clean TiN (100) facet, reaction C2H5S* → C2H5* + S* at a full inhibitor layer of diethyl sulfide (bound by Et2S → C2H5S* + C2H5*; 2.2 per nm²), A = 1.78 nm² per cell by r2SCAN+rVV10 (remark: this method missed its lab check on layers' densities and losses; the products may lie far above their lowest places; the reference surface relaxed to a lower form) => reaction energy with products adsorbed 0.56 eV
a-HfO2 with a surface OH coverage of 6.7 per nm², reaction O-H* + HfCl4 → O-HfCl3* + HCl at a full inhibitor layer of phenylphosphonic acid (bound by PhPO3H2 + OH* → PC6H5O3* + H* + H2O; 3.3 per nm²), A = 1.19 nm² per cell by r2SCAN+rVV10 (remark: not checked against measurements; one patch of a glass that a learned potential made) => reaction energy to the adsorbed products, relative to the separated reactants -0.62 eV, overall reaction energy, separated reactants to separated products -0.84 eV
dried a-SiO2 substrate with strained Si exposed at the surface and free OH at 1.4 groups/nm², reaction Ru(EtCp)2 → RuC14H17* + H* (Ru(EtCp)2 = bis(ethylcyclopentadienyl)ruthenium) at a full inhibitor layer of aniline (bound by aniline → C6H6N* + H*; 1.4 per nm²), less one molecule per cell,, A = 1.45 nm² per cell by r2SCAN+rVV10 (remark: not checked against measurements; one patch of a glass that a learned potential made; the slab has a lower form) => reaction energy to the adsorbed products, relative to the separated reactants -2.12 eV
bare Cu(111), reaction Ru(tmm)(CO)3 → Ru(tmm)(CO)2* + CO* (Ru(tmm)(CO)3 = tricarbonyl(trimethylenemethane)ruthenium) at a full inhibitor layer of p-toluidine (bound by toluidine → C7H8N* + ½ H2; 4.0 per nm²), 1.48 nm² cell by r2SCAN+rVV10 (remark: not checked against measurements; a surface atom is drawn up, over an unknown barrier; the inhibitors move aside, over an unknown barrier) => reaction energy to the adsorbed products, relative to the separated reactants 1.26 eV